Relaxed structures from a DFT study of Pd on Al's site in InAlP2 (P-4m2)

They can include metastable forms and reference structures, such as a clean host or a free molecule. Learned potentials proposed many of the starting structures, and made any amorphous part.

A periodic cell (Al11In12P24Pd, charge -1), relaxed in r2SCAN:
48
Lattice="-4.0164 -8.0328 -5.6938 4.0164 -8.0328 5.6938 -8.0328 4.0164 5.6938" pbc="T T T"
In -4.026 -7.968 -5.59
Pd -2.015 -6.023 -2.854
Al -6.135 -6.01 -2.826
P -2.016 -8.114 -1.725
P -2.035 -3.931 -1.725
P -6.043 -8.052 -1.578
P -1.997 -12.102 -1.532
P -6.089 -3.997 -1.533
In -3.97 -8.042 -0.104
In -3.985 -4.02 -0.102
In -8.007 -8.048 0.015
In -0.002 -12.085 0.089
In -8.026 -3.97 0.129
P -4.036 -10.021 1.535
P -0.034 -9.989 1.533
P -3.996 -6.035 1.483
P -0.016 -6.034 1.477
P 0.022 -2.055 1.513
P -3.951 -2.024 1.503
P -7.992 -6.064 1.576
P -0.091 -14.036 1.714
P -7.954 -2.001 1.721
Al -2.035 -10.031 2.846
Al 1.974 -9.93 2.837
Al -10.028 -6.13 2.829
Al -2.007 -6.039 2.806
Al 1.985 -6.028 2.818
Al -5.91 -2.015 2.843
Al -1.969 -2.02 2.814
Al -6.018 -10.034 2.891
Al -5.974 -6.056 2.854
P -5.969 -4.034 4.13
P -1.999 -4.028 4.11
P -5.991 -0.005 4.15
P -6.022 -12.019 4.228
P -6.007 -8.043 4.212
P -2.042 -8.027 4.151
P 2.011 -7.973 4.172
In -8.075 -4.026 5.571
In -8.1 -0.006 5.574
In -0.02 -8.014 5.692
In -3.981 -4.019 5.699
In -0.007 -4.013 5.692
In -4.005 -8.065 5.813
P -4.025 -5.986 7.281
P -0.082 -6.007 7.255
P -4.006 -2.015 7.266
Al -2.042 -5.995 8.606

A periodic cell (Al11In12P24Pd, charge -1, atomic moments summing to 1.3 μB), relaxed in r2SCAN:
48
Lattice="-4.0164 -8.0328 -5.6938 4.0164 -8.0328 5.6938 -8.0328 4.0164 5.6938" pbc="T T T"
Al -6.11 -6.024 -2.851
P -2.017 -12.042 -1.56
P -6.039 -8.039 -1.553
P -2.008 -7.982 -1.613
P -2.012 -4.064 -1.615
P -6.049 -4.014 -1.556
In -0.032 -16.024 0.036
In -0.025 -12.084 0.033
In -4.019 -12.047 0.005
In -8.02 -8.028 0.029
In -3.985 -8.027 -0.044
In -3.992 -4.029 -0.047
In -8.01 -3.973 0.06
P -4.035 -10.029 1.547
P -0.023 -10.032 1.536
P -4.01 -6.029 1.538
P 0 -6.022 1.527
P -3.953 -2.018 1.528
P 0.02 -2.013 1.535
P -0.119 -14.053 1.605
P -8.006 -6.022 1.576
P -7.924 -2.001 1.628
Pd -10.052 -2.008 2.668
Al 1.98 -10.061 2.844
Al -2.024 -10.044 2.84
Al -10.031 -6.002 2.845
Al -2.001 -6.028 2.83
Al 1.993 -6.026 2.838
Al -5.932 -2.008 2.841
Al -1.973 -2.008 2.839
Al -6.021 -10.039 2.885
Al -5.997 -6.035 2.871
P -2.017 -8.033 4.131
P 1.993 -8.038 4.131
P -5.994 -4.018 4.15
P -2.005 -4.02 4.135
P -6.026 -12.035 4.195
P -6.016 -8.04 4.189
P -5.999 -0.003 4.157
In -8.059 -4.014 5.645
In -8.064 0.002 5.645
In -3.991 -8.065 5.749
In -0.011 -8.03 5.692
In -4.001 -4.021 5.713
P -0.074 -6.02 7.249
P -4.029 -6.019 7.269
P -4.01 -2.01 7.271
Al -2.041 -6.012 8.585

A periodic cell (Al11In12P24Pd, charge +1), relaxed in r2SCAN:
48
Lattice="-4.0164 -8.0328 -5.6938 4.0164 -8.0328 5.6938 -8.0328 4.0164 5.6938" pbc="T T T"
In -4.029 -8.017 -5.666
Al -6.173 -6.018 -2.8
P -2.025 -7.953 -1.666
P -2.025 -4.098 -1.669
P -6.053 -8.052 -1.565
P -2.017 -12.047 -1.538
P -6.073 -3.993 -1.538
In -4.022 -8.011 -0.057
In -0.008 -12.057 0.027
In -8.013 -8.041 0.04
In -4.023 -4.06 -0.05
In -8.036 -3.992 0.082
P -4.023 -10.018 1.527
P -0.043 -10.012 1.526
P -4.009 -6.039 1.534
P -0.005 -6.035 1.535
P -3.938 -2.033 1.497
P 0.005 -2.04 1.515
P -7.991 -6.03 1.587
P -0.135 -14.048 1.684
P -7.907 -1.991 1.718
Pd -10.047 -2.008 2.615
Al -2.04 -10.028 2.845
Al -10.03 -6.041 2.786
Al -2.013 -6.035 2.844
Al -1.98 -2.027 2.836
Al -6.009 -10.023 2.874
Al -5.985 -6.04 2.88
Al -5.863 -2.014 2.881
P -2.007 -4.026 4.128
P -6.015 -12.013 4.2
P -6.01 -8.042 4.204
P -2.026 -8.041 4.151
P 1.993 -8.036 4.153
P -5.974 -4.027 4.155
P -5.979 0 4.158
In -8.039 -3.986 5.614
In -8.042 -0.042 5.621
In -0.019 -8.024 5.699
In -3.981 -4.008 5.718
In -0.019 -4.009 5.697
In -4.001 -8.027 5.756
P -0.078 -6.012 7.242
P -4.015 -6.005 7.281
P -4.003 -2.008 7.284
Al -6.05 -6.009 8.48
Al -6.031 -2.012 8.519
Al -2.028 -6.004 8.599

A periodic cell (Al11In12P24Pd, charge +1, atomic moments summing to 1.2 μB), relaxed in r2SCAN:
48
Lattice="-4.0164 -8.0328 -5.6938 4.0164 -8.0328 5.6938 -8.0328 4.0164 5.6938" pbc="T T T"
In -4.005 -8.02 -5.666
Al -6.09 -6.016 -2.8
P -2.033 -8.063 -1.67
P -2.031 -3.978 -1.663
P -6.045 -8.052 -1.572
P -2.011 -12.073 -1.535
P -6.056 -3.995 -1.538
In 0.008 -12.042 0.023
In -8.018 -8.049 0.022
In -4.026 -8.031 -0.04
In -4.023 -4.031 -0.029
In -8.036 -4.014 0.068
P -4.018 -10.031 1.536
P -0.03 -10.008 1.536
P -4.003 -6.035 1.521
P -0.014 -6.031 1.518
P -3.995 -2.016 1.52
P -0.012 -2.035 1.524
P -8.006 -6.048 1.569
P -0.032 -14.042 1.651
P -8.008 -2.002 1.66
Al -2.03 -10.028 2.849
Al -10.041 -6.099 2.794
Al -2.013 -6.036 2.837
Pd -10.044 -2.006 2.839
Al -2.003 -2.025 2.834
Al -6.014 -10.03 2.864
Al -5.995 -6.045 2.855
Al -5.951 -2.019 2.88
P -5.993 -4.034 4.139
P -2.009 -4.026 4.122
P -5.996 -0.001 4.142
P -6.007 -12.025 4.183
P -6.011 -8.04 4.18
P -2.026 -8.037 4.156
P 2.007 -8.004 4.163
In -8.041 -4.004 5.624
In -8.046 -0.018 5.63
In -4.017 -8.019 5.749
In -0.012 -8.018 5.697
In -3.99 -4.008 5.702
In -0.016 -4.014 5.693
P -0.021 -6.012 7.248
P -3.999 -5.997 7.27
P -4.009 -2.011 7.268
Al -6.034 -5.946 8.492
Al -6.035 -2.009 8.514
Al -2.003 -6.006 8.58

A periodic cell (Al11In12P24Pd, charge +3), relaxed in r2SCAN:
48
Lattice="-4.0164 -8.0328 -5.6938 4.0164 -8.0328 5.6938 -8.0328 4.0164 5.6938" pbc="T T T"
Al -6.066 -6.004 -2.794
P -2.052 -7.999 -1.666
P -2.021 -4.021 -1.673
P -2.025 -12.045 -1.551
P -6.045 -8.04 -1.588
P -6.029 -3.98 -1.555
In -8.021 -8.038 0.023
In -4.068 -8.015 -0.005
In -8.04 -4.025 0.023
In -4.042 -4.03 0.002
P -4.008 -10.028 1.526
P -0.031 -10.013 1.533
P -4.008 -6.023 1.53
P -0.02 -6.019 1.54
P -4.023 -2.003 1.514
P -0.04 -2.01 1.522
P 0.021 -14.029 1.615
P -8.013 -6.02 1.563
P -8.057 -1.986 1.649
Al -6.006 -10.016 2.839
Al -2.03 -10.011 2.843
Al -10.054 -6.073 2.757
Al -6.004 -6.03 2.849
Pd -10.043 -1.999 2.825
Al -2.031 -2.02 2.841
Al -2.024 -6.024 2.851
Al -5.962 -2.01 2.906
P -5.995 -12.019 4.148
P 2.007 -8.011 4.148
P -6.018 -4.028 4.136
P -2.018 -4.015 4.119
P -6.002 0.016 4.131
P -6.01 -8.029 4.155
P -2.011 -8.032 4.151
In -8.029 -3.98 5.649
In -8.023 -7.986 5.66
In -4.02 -7.979 5.7
In -0.005 -8.011 5.692
In -3.997 -3.991 5.692
In -0.022 -4.001 5.682
In -8.017 -0.018 5.654
P 0.02 -6.003 7.225
P -3.977 -5.997 7.26
P -4.007 -2.001 7.263
Al -6.018 -5.947 8.451
Al -6.028 -1.998 8.498
Al -1.967 -6 8.555
In -3.988 -4.026 11.357

A periodic cell (Al11In12P24Pd, charge -3), relaxed in r2SCAN:
48
Lattice="-4.0164 -8.0328 -5.6938 4.0164 -8.0328 5.6938 -8.0328 4.0164 5.6938" pbc="T T T"
Al -6.002 -6.036 -2.924
Al -2.006 -10.02 -2.798
P -2.027 -12.071 -1.595
P -6.011 -8.029 -1.555
P -1.992 -8.029 -1.604
P -6.011 -4.053 -1.581
P -2 -4.041 -1.607
In -3.93 -8.067 -0.05
In -3.943 -3.991 -0.059
In -0.044 -16.004 0.037
In -0.044 -12.135 0.029
In -0.065 -8.086 -0.04
In -8.023 -8.029 -0.01
In -7.985 -3.97 0.026
In -0.069 -3.97 -0.045
P 0.006 -10.075 1.542
P -4.007 -6.032 1.514
P -0.009 -6.024 1.496
P 0.007 -14.068 1.581
P -4.038 -10.068 1.564
P -8.026 -6.035 1.556
P -8.029 -2.035 1.585
P -3.991 -2.001 1.562
P 0.023 -1.993 1.557
Al -1.997 -10.08 2.829
Al -6.006 -6.052 2.836
Al -1.997 -6.039 2.801
Al 1.972 -6.038 2.818
Pd -10.035 -2.018 2.822
Al -6.034 -2.017 2.788
Al -1.978 -1.996 2.838
Al -6.031 -10.068 2.875
Al 1.985 -10.086 2.892
P -2.007 -8.041 4.096
P 1.991 -8.035 4.1
P -6.028 -4.034 4.124
P -2.009 -4.03 4.124
P -6.027 -0.017 4.14
P -6.037 -12.067 4.17
P -6.029 -8.054 4.159
In -3.991 -8.129 5.729
In -0.006 -8.045 5.675
In -4.029 -4.048 5.684
In 0.005 -4.035 5.687
P -4.039 -6.047 7.241
P -0.044 -6.039 7.245
P -4.02 -2.025 7.24
Al -2.042 -6.033 8.553

A periodic cell (Al11In12P24Pd, charge -2, atomic moments summing to 0.6 μB), relaxed in r2SCAN:
48
Lattice="-4.0164 -8.0328 -5.6938 4.0164 -8.0328 5.6938 -8.0328 4.0164 5.6938" pbc="T T T"
In -4.038 -7.962 -5.619
Al -6.069 -6.016 -2.875
P -1.999 -8.08 -1.654
P -2.011 -3.969 -1.657
P -2.003 -12.081 -1.558
P -6.024 -8.035 -1.568
P -6.049 -4.016 -1.556
In -3.947 -8.049 -0.078
In -3.961 -4.001 -0.082
In -0.061 -3.991 -0.081
In -4.011 -12.049 -0.002
In -8.01 -8.029 0.002
In -0.016 -12.096 0.065
In -8.003 -3.96 0.08
P -0.01 -10.017 1.543
P -3.998 -6.028 1.5
P -0.004 -6.023 1.489
P -3.961 -2.008 1.53
P 0.033 -2.019 1.536
P -0.049 -14.043 1.642
P -4.034 -10.034 1.55
P -8.001 -6.04 1.565
P -7.972 -2.006 1.647
Al -2.014 -10.046 2.84
Al -5.984 -6.046 2.849
Al -1.996 -6.03 2.803
Al 1.988 -6.023 2.819
Pd -10.033 -2.01 2.83
Al -5.96 -2.007 2.814
Al -1.965 -2.002 2.824
Al -6.021 -10.044 2.886
Al 1.983 -9.995 2.871
Al -10.024 -6.065 2.864
P -2.021 -8.024 4.125
P 2.008 -7.991 4.14
P -5.989 -4.023 4.129
P -1.997 -4.021 4.117
P -6.004 -0.002 4.145
P -6.027 -12.035 4.203
P -6.012 -8.04 4.188
In -8.078 -4.038 5.611
In -0.008 -8.022 5.684
In -3.996 -4.025 5.693
In -3.991 -8.084 5.774
P -4.03 -6.006 7.266
P -0.063 -6.016 7.251
P -4.005 -2.011 7.252
Al -2.039 -6.004 8.582

A periodic cell (Al11In12P24Pd, atomic moments summing to 0.6 μB), relaxed in r2SCAN:
48
Lattice="-4.0164 -8.0328 -5.6938 4.0164 -8.0328 5.6938 -8.0328 4.0164 5.6938" pbc="T T T"
In -4.03 -7.998 -5.64
Al -6.159 -6.016 -2.811
P -2.012 -8.005 -1.692
P -2.021 -4.041 -1.69
P -6.047 -8.052 -1.569
P -2.005 -12.06 -1.543
P -6.073 -3.995 -1.539
In -3.991 -8.019 -0.079
In -3.998 -4.044 -0.073
In -0.007 -12.063 0.049
In -8.006 -8.04 0.034
In -8.024 -3.988 0.096
P -4.022 -10.018 1.526
P -0.032 -9.999 1.524
P -3.997 -6.034 1.514
P -0.002 -6.032 1.511
P -3.937 -2.027 1.497
P 0.019 -2.044 1.512
P -7.984 -6.042 1.584
P -0.136 -14.042 1.674
P -7.901 -1.996 1.694
Pd -10.042 -2.007 2.624
Al -2.031 -10.031 2.84
Al 1.98 -10.001 2.814
Al -10.023 -6.06 2.807
Al -2.002 -6.035 2.827
Al -1.969 -2.02 2.823
Al -6.006 -10.026 2.878
Al -5.973 -6.047 2.871
Al -5.872 -2.015 2.865
P -2.026 -8.036 4.147
P -5.963 -4.027 4.145
P -1.999 -4.024 4.119
P -6.015 -12.014 4.21
P -6.004 -8.043 4.208
P 2.005 -8.013 4.151
P -5.975 -0.002 4.153
In -8.047 -3.999 5.598
In -8.059 -0.025 5.603
In -0.011 -8.02 5.691
In -3.974 -4.016 5.714
In -0.008 -4.012 5.693
In -3.994 -8.036 5.778
P -0.078 -6.013 7.246
P -4.016 -5.997 7.285
P -3.999 -2.011 7.274
Al -6.032 -2.008 8.518
Al -2.03 -5.999 8.601

A periodic cell (Al11In12P24Pd, atomic moments summing to 1.9 μB), relaxed in r2SCAN:
48
Lattice="-4.0164 -8.0328 -5.6938 4.0164 -8.0328 5.6938 -8.0328 4.0164 5.6938" pbc="T T T"
Al -6.025 -6.023 -2.839
Pd -2.009 -6.027 -2.847
P -2.015 -12.05 -1.555
P -6.03 -8.036 -1.554
P -2.018 -8.041 -1.571
P -6.024 -4.014 -1.551
P -2.012 -4.007 -1.575
In 0.003 -16.055 0.002
In -0.001 -12.05 -0.001
In -8.03 -8.034 0.008
In -4.015 -8.034 -0.004
In -8.028 -4.012 0.014
In -4.008 -4.013 -0.003
P -0.01 -10.037 1.547
P -4.011 -6.025 1.544
P -0.008 -6.023 1.541
P -0.01 -2.004 1.549
P -0.002 -14.05 1.564
P -4.018 -10.043 1.554
P -8.025 -6.028 1.557
P -8.033 -2.007 1.567
P -4.019 -2.004 1.551
Al -2.011 -10.043 2.849
Al -10.043 -6.031 2.83
Al -6.016 -6.029 2.848
Al -2.01 -6.027 2.845
Al 1.999 -6.024 2.833
Al -2.01 -2.007 2.849
Al -6.024 -10.039 2.854
Al -6.022 -2.01 2.857
P -6.019 -12.044 4.149
P -6.02 -8.034 4.148
P -2.008 -8.036 4.141
P 2.004 -8.028 4.14
P -6.02 -4.022 4.14
P -2.012 -4.017 4.136
P -6.02 0 4.143
In -4.015 -8.033 5.708
In -0.001 -8.028 5.696
In -8.041 -4.015 5.676
In -4.014 -4.015 5.696
In -0.006 -4.016 5.695
In -8.041 0.006 5.68
P -0.001 -6.02 7.248
P -4.008 -6.017 7.252
P -4.017 -2.009 7.253
Al -6.026 -6.016 8.524
Al -2.004 -6.021 8.554

A periodic cell (Al11In12P24Pd, charge +2, atomic moments summing to 0.6 μB), relaxed in r2SCAN:
48
Lattice="-4.0164 -8.0328 -5.6938 4.0164 -8.0328 5.6938 -8.0328 4.0164 5.6938" pbc="T T T"
Al -6.116 -6.009 -2.798
P -2.045 -7.974 -1.658
P -2.021 -4.05 -1.668
P -6.051 -8.044 -1.579
P -2.021 -12.041 -1.548
P -6.046 -3.983 -1.549
In -8.021 -8.031 0.026
In -4.051 -8.01 -0.03
In -8.038 -4.005 0.043
In -4.029 -4.04 -0.025
P -4.016 -10.02 1.523
P -0.036 -10.008 1.526
P -4.009 -6.026 1.53
P -0.012 -6.022 1.532
P -3.982 -2.011 1.501
P -0.017 -2.021 1.515
P -0.058 -14.035 1.642
P -8.005 -6.018 1.57
P -7.982 -1.976 1.664
Pd -10.045 -1.999 2.733
Al -2.034 -10.017 2.84
Al -10.043 -6.05 2.77
Al -2.017 -6.023 2.843
Al -2.006 -2.019 2.832
Al -6.009 -10.015 2.85
Al -5.997 -6.027 2.858
Al -5.919 -2.004 2.882
P -2.014 -8.031 4.142
P 2.003 -8.019 4.145
P -5.998 -4.018 4.138
P -2.012 -4.014 4.119
P -5.992 0.014 4.137
P -6.006 -12.011 4.167
P -6.011 -8.029 4.17
In -8.033 -3.978 5.628
In -8.026 -0.024 5.635
In -8.023 -12.045 5.685
In -8.03 -8.006 5.683
In -4.009 -7.988 5.713
In -0.01 -8.012 5.689
In -3.991 -3.993 5.697
In -0.022 -4.003 5.687
P -0.024 -6.005 7.23
P -3.994 -5.994 7.263
P -4.006 -1.998 7.265
Al -6.031 -5.973 8.46
Al -6.028 -2 8.504
Al -1.996 -5.996 8.57

A periodic cell (Al23In24P48Pd, charge -1), relaxed in r2SCAN:
96
Lattice="0 8.0328 11.3876 8.0328 -12.0491 0 8.0328 12.0491 0" pbc="T T T"
In 8.019 -8.075 0.098
In 4.015 0.048 0.098
In 4.029 3.973 0.095
In 8.034 12.103 0.104
P 8.027 -1.999 1.528
P 12.047 -2.001 1.529
P 8.074 2.02 1.529
P 11.998 2.018 1.532
P 8.031 6.022 1.543
P 12.039 6.024 1.545
P 8.021 10.011 1.546
P 8.016 -5.991 1.55
P 4.018 -2.038 1.551
P 4.021 6.055 1.552
P 7.96 -10.034 1.711
P 4.077 2.011 1.703
Al 10.033 -5.919 2.84
Al 6.027 -2.008 2.845
Al 10.036 -1.969 2.828
Al 6.101 2.014 2.847
Al 10.033 5.993 2.847
Al 10.034 9.948 2.846
Al 6.013 10.041 2.845
Al 6.01 -6.017 2.852
Pd 1.999 2.02 2.85
Al 10.034 2.013 2.851
Al 13.966 2.012 2.855
Al 6.025 6.034 2.852
P 2.002 -0.07 3.985
P 2.003 4.101 3.986
P 6.054 -0.003 4.141
P 10.041 0.012 4.145
P 14.026 -0.006 4.144
P 6.046 4.027 4.148
P 14.026 4.026 4.148
P 6.027 -4.01 4.154
P 10.039 -3.938 4.15
P 10.037 4.005 4.158
P 6.018 8.04 4.155
P 10.037 7.968 4.161
In 8.082 -8.016 5.6
In 3.964 0.004 5.587
In 3.96 4.029 5.601
In 8.079 12.051 5.597
In 8.038 -4.003 5.709
In 8.038 -0.012 5.71
In 12.043 -0.013 5.712
In 8.029 4.022 5.717
In 12.043 4.02 5.72
In 4.007 8.049 5.708
In 8.027 8.038 5.707
In 12.048 8.038 5.704
P 8.045 -6.029 7.232
P 4.001 2.009 7.171
P 3.992 6.021 7.228
P 8.027 10.065 7.227
P 12.047 10.068 7.221
P 8.039 14.066 7.175
P 8.041 -2.005 7.273
P 8.037 2 7.259
P 12.036 1.999 7.26
P 8.022 6.03 7.263
P 12.05 6.033 7.262
P 3.999 10.045 7.277
Al 6.017 -1.995 8.545
Al 5.999 1.998 8.511
Al 5.992 6.035 8.535
Al 10.035 6.034 8.547
Al 14.075 6.037 8.54
Al 6.023 10.047 8.547
Al 10.037 10.055 8.516
Al 6.04 14.049 8.511
Al 10.036 14.065 8.485
Al 10.034 -2.011 8.603
Al 10.035 1.983 8.581
Al 2.002 6.046 8.56
P 6.035 0.006 9.846
P 2.006 4.011 9.815
P 6.007 4.013 9.805
P 10.038 4.019 9.834
P 14.065 4.013 9.808
P 5.99 8.039 9.849
P 10.038 8.048 9.824
P 6.009 12.055 9.839
P 10.039 12.068 9.807
P 10.039 -0.012 9.912
P 2.006 8.038 9.905
P 14.084 8.049 9.85
In 4.012 4.012 11.37
In 8.01 4.021 11.364
In 12.062 4.017 11.368
In 8.021 8.046 11.369
In 12.051 8.045 11.372
In 8.033 12.058 11.367
In 12.041 12.057 11.371
In 8.03 16.06 11.369

A periodic cell (Al23In24P48Pd, charge +1), relaxed in r2SCAN:
96
Lattice="0 8.0328 11.3876 8.0328 -12.0491 0 8.0328 12.0491 0" pbc="T T T"
In 8.028 -12.027 0.018
In 8.034 -8.065 0.033
In 4.024 0.023 0.026
In 4.035 3.993 0.021
P 8.022 -6.034 1.54
P 4.032 -2.006 1.54
P 8.035 -2.015 1.529
P 12.052 -2.018 1.528
P 8.089 2.012 1.519
P 11.999 2.007 1.521
P 4.037 6.018 1.536
P 8.036 6.03 1.537
P 12.05 6.032 1.543
P 8.017 10.042 1.531
P 7.925 -10.054 1.677
P 4.125 2.015 1.669
Pd 2.007 2.012 2.633
Al 6.015 -6.023 2.846
Al 10.047 -6.036 2.789
Al 6.039 -2.01 2.841
Al 10.042 -2.024 2.82
Al 10.042 2.007 2.848
Al 6.039 6.029 2.844
Al 10.04 6.04 2.832
Al 6.013 10.038 2.839
Al 10.038 10.057 2.789
Al 6.146 2.013 2.857
Al 13.936 2.002 2.865
P 2.004 0.084 4.029
P 2.021 3.935 4.032
P 6.032 -4.016 4.137
P 10.047 -4.046 4.125
P 6.061 -0.003 4.133
P 10.047 -0.019 4.132
P 14.031 -0.011 4.139
P 6.058 4.024 4.142
P 10.045 4.029 4.139
P 14.033 4.017 4.138
P 6.026 8.034 4.137
P 10.04 8.067 4.131
In 4.009 0.035 5.611
In 0.018 3.992 5.62
In 4.013 3.997 5.63
In 8.045 12.075 5.624
In 8.041 -4.02 5.681
In 8.054 -0.012 5.701
In 12.037 -0.015 5.704
In 8.05 4.017 5.711
In 12.04 4.012 5.708
In 4.017 8.033 5.681
In 8.033 8.038 5.681
In 12.051 8.037 5.676
P 8.05 -6.043 7.21
P 8.043 -2.02 7.242
P 4.024 2.005 7.215
P 4.005 6.014 7.215
P 8.035 6.034 7.241
P 12.05 6.032 7.237
P 4.011 10.03 7.249
P 8.04 10.06 7.208
P 12.043 10.068 7.194
P 8.038 14.061 7.212
P 8.044 1.995 7.25
P 12.044 1.994 7.251
Al 6.021 -1.995 8.515
Al 10.041 -2.019 8.55
Al 6.031 2.002 8.533
Al 2.009 6.025 8.533
Al 6.013 6.02 8.525
Al 10.043 6.031 8.531
Al 14.069 6.015 8.518
Al 6.03 10.045 8.522
Al 10.043 10.057 8.507
Al 6.029 14.049 8.524
Al 10.044 14.064 8.511
Al 10.043 1.99 8.558
P 6.028 -0.012 9.844
P 2.013 4.02 9.819
P 6.024 4.014 9.82
P 10.044 4.015 9.827
P 14.065 4.01 9.815
P 6.019 8.041 9.83
P 10.046 8.044 9.807
P 14.064 8.043 9.819
P 6.032 12.04 9.832
P 10.046 12.059 9.805
P 10.046 -0.028 9.873
P 2.013 8.038 9.864
In 4.018 4.015 11.368
In 8.032 4.013 11.365
In 12.059 4.013 11.362
In 8.045 8.031 11.365
In 12.042 8.029 11.367
In 8.051 12.057 11.369
In 12.035 12.059 11.376
In 8.036 16.061 11.362

A periodic cell (Al23In24P48Pd, charge -3), relaxed in r2SCAN:
96
Lattice="0 8.0328 11.3876 8.0328 -12.0491 0 8.0328 12.0491 0" pbc="T T T"
In 7.999 -8.104 0.045
In 4.016 -3.996 0.006
In 8.024 -4.033 0.01
In 12.056 -4.038 0.013
In 12.059 0.008 0
In 4.045 3.946 0.049
In 8.029 8.054 0.008
In 4.043 0.068 0.055
In 16.041 0.073 0.058
P 8.05 2.013 1.544
P 12.03 2.013 1.545
P 8.029 6.021 1.544
P 12.048 6.021 1.541
P 8.051 -10.036 1.598
P 8.036 -6.027 1.554
P 4.004 -2.007 1.561
P 8.03 -2.004 1.551
P 12.045 -2.008 1.553
P 4.006 2.006 1.594
P 4.001 6.019 1.56
P 8.037 10.043 1.562
Al 6.03 -6.038 2.848
Pd 2.018 2.01 2.845
Al 5.992 2.008 2.783
Al 10.039 2.005 2.827
Al 14.089 2.01 2.78
Al 6.009 6.013 2.847
Al 10.038 5.995 2.845
Al 10.032 -6.024 2.911
Al 6.009 -1.998 2.852
Al 10.037 -1.982 2.859
Al 10.035 10.046 2.914
Al 6.032 10.052 2.853
P 6.023 -4.019 4.145
P 2.012 -0.004 4.083
P 6.007 0.009 4.139
P 14.076 0.011 4.137
P 2.005 4.025 4.074
P 6.005 4.008 4.134
P 10.04 3.994 4.141
P 14.074 4.007 4.137
P 6.022 8.03 4.146
P 10.04 7.981 4.146
P 10.037 -3.968 4.158
P 10.042 0.02 4.157
In 3.933 -0.025 5.647
In 0.088 4.061 5.643
In 3.926 4.058 5.637
In 8.119 12.028 5.646
In 8.03 -4.017 5.714
In 8.004 -0.004 5.689
In 12.08 -0.002 5.687
In 8.009 4.008 5.672
In 12.07 4.012 5.673
In 4.013 8.03 5.713
In 8.035 8.032 5.702
In 12.043 8.033 5.701
P 4 2.02 7.193
P 8.029 2.009 7.245
P 12.048 2.012 7.244
P 8.03 6.005 7.243
P 12.045 6.01 7.245
P 8.042 14.074 7.197
P 8.028 -6.011 7.279
P 8.035 -2.001 7.26
P 4.013 6.033 7.276
P 4.01 10.049 7.257
P 8.025 10.03 7.256
P 12.051 10.027 7.262
Al 6.013 -2.018 8.549
Al 5.985 2.007 8.505
Al 6.023 6.032 8.544
Al 10.036 6.015 8.542
Al 14.051 6.035 8.548
Al 6.03 10.034 8.545
Al 10.036 10.033 8.54
Al 6.055 14.058 8.507
Al 10.037 14.065 8.505
Al 10.039 -2.004 8.581
Al 10.038 1.985 8.555
Al 2.003 6.058 8.577
P 6.018 0.014 9.8
P 2.005 4.014 9.836
P 6.024 4.01 9.823
P 10.041 4.007 9.841
P 14.056 4.013 9.824
P 6.031 8.024 9.823
P 10.041 8.022 9.841
P 14.051 8.02 9.833
P 6.025 12.064 9.801
P 10.038 12.056 9.825
P 10.04 0.003 9.873
P 2.008 8.046 9.884
In 8.019 8.042 11.385
In 8.017 12.045 11.369
In 12.058 12.044 11.369

A periodic cell (Al23In24P48Pd, charge -2, atomic moments summing to 0.6 μB), relaxed in r2SCAN:
96
Lattice="0 8.0328 11.3876 8.0328 -12.0491 0 8.0328 12.0491 0" pbc="T T T"
In 12.059 -4.027 0
In 8.013 -8.088 0.074
In 4.032 0.056 0.082
In 16.056 0.061 0.085
In 4.039 3.962 0.076
P 8.031 -2.002 1.542
P 12.047 -2.005 1.542
P 8.068 2.015 1.536
P 12.012 2.015 1.539
P 8.033 6.019 1.545
P 12.044 6.02 1.544
P 7.994 -10.035 1.65
P 8.027 -6.008 1.555
P 4.014 -2.026 1.558
P 4.054 2.01 1.643
P 4.013 6.038 1.56
P 8.031 10.025 1.557
Al 10.038 -1.975 2.845
Pd 2.009 2.013 2.849
Al 6.054 2.01 2.813
Al 10.039 2.008 2.842
Al 14.023 2.01 2.818
Al 10.037 5.991 2.848
Al 6.02 -6.027 2.852
Al 10.033 -5.968 2.88
Al 6.021 -2.004 2.851
Al 6.02 6.022 2.851
Al 6.023 10.045 2.85
Al 10.037 9.991 2.883
P 2.007 -0.051 4.045
P 2.004 4.073 4.041
P 6.033 0.003 4.14
P 14.052 0.002 4.141
P 6.029 4.016 4.141
P 14.047 4.016 4.144
P 6.027 -4.016 4.152
P 10.04 -3.951 4.158
P 10.043 0.015 4.154
P 10.041 3.998 4.152
P 6.021 8.034 4.152
P 10.041 7.97 4.157
In 3.952 -0.013 5.618
In 0.065 4.043 5.622
In 3.946 4.039 5.619
In 8.098 12.038 5.624
In 8.036 -4.012 5.715
In 8.022 -0.008 5.701
In 12.063 -0.007 5.701
In 8.021 4.013 5.697
In 12.056 4.014 5.7
In 4.012 8.039 5.714
In 8.033 8.034 5.707
In 12.048 8.035 5.706
P 4.004 2.012 7.184
P 8.026 10.047 7.244
P 12.053 10.048 7.244
P 8.041 14.068 7.188
P 8.038 -6.026 7.256
P 8.041 -2.003 7.268
P 8.034 2.004 7.255
P 12.044 2.004 7.256
P 4.004 6.023 7.252
P 8.028 6.016 7.254
P 12.049 6.02 7.257
P 4.005 10.047 7.269
Al 6.018 -2.006 8.549
Al 5.994 2.002 8.511
Al 6.008 6.033 8.541
Al 10.037 6.024 8.546
Al 14.066 6.036 8.546
Al 6.027 10.04 8.548
Al 10.038 10.043 8.528
Al 6.049 14.054 8.512
Al 10.039 14.063 8.496
Al 10.038 -2.009 8.595
Al 10.038 1.983 8.57
Al 2.005 6.051 8.569
P 6.032 0.01 9.826
P 2.007 4.011 9.826
P 6.018 4.011 9.817
P 10.041 4.012 9.839
P 14.062 4.013 9.819
P 6.01 8.03 9.839
P 10.041 8.035 9.834
P 14.072 8.036 9.844
P 6.016 12.059 9.822
P 10.04 12.06 9.816
P 10.042 -0.005 9.894
P 2.01 8.04 9.899
In 4.014 4.021 11.383
In 8.02 4.011 11.383
In 8.021 8.043 11.377
In 12.058 8.042 11.38
In 12.052 12.05 11.369
In 8.026 12.05 11.367
In 8.033 16.071 11.384
